DFT results

Crystal & System & Theory & Remark & Thermodynamically stable charge state across the entire band gap of Si [e] \\
\hline
near-interface O vacancy in HfSiO4/Si(001) & Si(001)/a-HfSiO4 interface 1, upper Si face, 0.8 Å inside the HfSiO4, site with 2 nearest-neighbor Si & HISS & one site in one model; shallow levels aren't counted; a nearby site is lower; a lower state of another sort isn't counted & 0.00 \\